Computed values

Q: What does r²SCAN give for EuIrSn₂ (Cmcm)?
A: The bulk modulus K is 78 GPa.

Q: What does r²SCAN give for TiRhSn (Cm)?
A: The elastic tensor component C44 is 60.4 GPa, the elastic tensor component C55 is 54.1 GPa, the elastic tensor component C66 is 53.4 GPa, the elastic tensor component C15 is 30.1 GPa, the elastic tensor component C25 is 5.8 GPa and the elastic tensor component C35 is 10.6 GPa.

Task: estimate the r²SCAN result for Ca₃Pd₇Sb₄ (C2/m).
Answer: volume per atom 21 Å³/atom

Q: What does r²SCAN give for CrMnRuSn (F-43m)?
A: The magnetization M is 0.3 Bohr magnetons per atom.

Task: estimate the r²SCAN+U result for CoFeF₆ (P1̄).
Answer: mh* along [11̄1̄] 3.6 m_e, hole effective mass at 11° from the a axis 16 m_e and effective mass of holes in a direction inclined at 12° to [011̄] 22 m_e

Q: What does r²SCAN give for CaAg₂TeS₄ (Imma)?
A: The L* value is 75, the CIELAB a* is -4, the b* is -6 and the CIELAB chroma C* is 7.

Q: What does r²SCAN+rVV10 give for C16H2Br2F10N4 (P-1)?
A: The n(Br 4p) per atom summed over filled states is 4.9, the normalized first moment of the occupied Br 4p projected density of states about the VBM is -1.86 eV, the n(F 2p) per atom summed over filled states is 5.2 and the normalized first moment of the occupied F 2p projected density of states about the VBM is -5.76 eV.

Task: estimate the r²SCAN result for Ti2FeRh (Fm-3m).
Answer: real relative permittivity (n² − k²) at 633 nm 0.57 and Im(ε) at 633 nm 27

Q: What does r²SCAN give for La₉Ga₄ (I4/m)?
A: The elastic tensor component C11 is 57.1 GPa, the elastic tensor component C12 is 46.8 GPa, the elastic tensor component C13 is 25.8 GPa, the elastic tensor component C33 is 54.2 GPa, the elastic tensor component C44 is 22.4 GPa and the elastic tensor component C66 is 25.3 GPa.

Task: estimate the r²SCAN result for Ba2Ag3Ge (Pmm2).
Answer: real relative permittivity (n² − k²) at 633 nm -3.5 and Im(ε) at 633 nm 14

Task: estimate the r²SCAN result for Ti₅Sn₃ (P6₃/mcm).
Answer: hyperbolic window width 0.00 eV and avg. Im ε_inter for λ from 800 to 2500 nm 34

Q: What does r²SCAN give for CoPt₆Ge (Fmmm)?
A: The D(EF) with spin-orbit interaction is 0.68 per eV per atom.

Q: What does r²SCAN give for MnAl3 (I4/mmm)?
A: The bare plasma frequency ωpl is 4.00 eV, the rms Fermi velocity ⟨v_F²⟩^(1/2) is 4.77 ×10⁵ m/s, the ρ0λ product is 15.6 ×10⁻¹⁶ Ω m², the minimum plasma frequency is 3.36 eV, the maximum Drude plasma frequency is 4.28 eV and the electrical resistivity times electron mean free path (ρ·λ) for transport along the best axis is 13.9 ×10⁻¹⁶ Ω m².

Q: What does r²SCAN+rVV10 give for CaSn₂Sb (P4/mmm)?
A: The reflectance at 450 nm is 74 %, the reflectance at 550 nm is 78 %, the reflectance at 633 nm is 80 % and the reflectance at 650 nm is 80 %.

Task: estimate the r²SCAN+rVV10 result for Rb₆Sn₅I₆F₁₀ (C2/m).
Answer: ΔHf -2.1 eV/atom

Q: What does r²SCAN+rVV10 give for K₂CuCrS₄ (Fddd)?
A: The n(S 3p) per atom summed over filled states is 4.8 and the centre of gravity of the occupied S 3p states with respect to the Fermi energy is -3.04 eV.

Task: estimate the r²SCAN result for Aurivillius-phase BaBi₂Nb₂O₉.
Answer: CBM effective mass 0.47 m_e

Task: estimate the r²SCAN result for Sc2HfZr4Ti (P4/mmm).
Answer: computed E_gap 0.0 eV

Q: What does r²SCAN give for Ta₄BTe₅ (C2/m)?
A: The L* value is 69, the CIELAB a* is 1, the b* is 1 and the CIELAB chroma C* is 2.

Q: What does r²SCAN+rVV10 give for Tl₂ZrSe₃ (P2₁/m)?
A: The CBM effective mass is 1.00 m_e.

Q: What does r²SCAN give for Ba₂Ag₇Ga₂ (C2/m)?
A: The reflectance at 450 nm is 61 %, the reflectance at 550 nm is 66 %, the reflectance at 633 nm is 67 % and the reflectance at 650 nm is 67 %.

Q: What does r²SCAN+rVV10 give for B₄H₁₀ (P2₁/c)?
A: The mean net atomic charge of B from Bader analysis is 1.52 e and the mean net atomic charge of H from Bader analysis is -0.61 e.

Q: What does r²SCAN give for Yb2CdGe2 (P4/mbm)?
A: The interband contribution to ε2 at 0.5 eV is 62, the interband contribution to ε2 at 0.75 eV is 45, the interband contribution to ε2 at 1 eV is 20, the interband contribution to ε2 at 1.25 eV is 15, the interband contribution to ε2 at 1.5 eV is 19 and the interband contribution to ε2 at 2 eV is 13.

Task: estimate the r²SCAN result for YMg4Pd (Pmma).
Answer: shortest Mg–Pd bond length 2.66 angstrom and shortest Y–Pd bond length 2.89 angstrom